First-principles data

PBE gives Sr₂BiNbO₆ [Pmm2, No. 25] (at the lattice parameters of Ba₂BiNbO₆) (remark: doubtful) a mh* (harmonic average over directions) of 0.974 m_0.
PBE predicts that Na₂CuF₄ [P2₁/c, No. 14] (+3% [010] uniaxial strain) (remark: doubtful) has a mh* (harmonic average over directions) of 8.734 m_0.
PBEsol gives rhombohedral BaTiO₃ [R3m, No. 160] (-3% [0001] uniaxial strain) a mh* (harmonic average over directions) of 1.151 m_0, an energy relative to the unstrained structure of 10.10 meV atom⁻¹ and a uniaxial stress (+ tensile, − compressive) of -8.315 GPa.
WC gives vacancy-ordered double perovskite Cs₂PtCl₆ [Fm3̄m, No. 225] (+1% strain along [111], no Poisson relaxation) a mh* (harmonic average over directions) of 3.382 m_0.